First-principles data

RPBE at r²SCAN's lattice predicts that substitutional N on the O site complexed with substitutional N on the O site in rutile germanium dioxide (charge state -1, C1 symmetry) has a mean bond length d_N–Ge over 3 bonds of the defect N that forms the shortest single N–Ge contact of 1.860 Å and an average N–Ge bond length (3 bonds) for the defect N atom farther from its nearest Ge of 1.862 Å.